orthorhombic CaSeO4 [Ima2] by r2SCAN => volume 15.6 Å³/atom